First-principles data

[r2SCAN+SOC] Ti4Ta4W3 (space group C2/m), (110) surface, 8.9 Å film: mean density of states in a window of roughly ±0.2 eV centred on EF = 1.181 states/eV per atom
[DFT (PBEsol)] Ta2WAl (110) (space group P4/mmm), film 9.4 angstroms in thickness: mean density of states in a window of roughly ±0.2 eV centred on EF = 0.751 states/eV per atom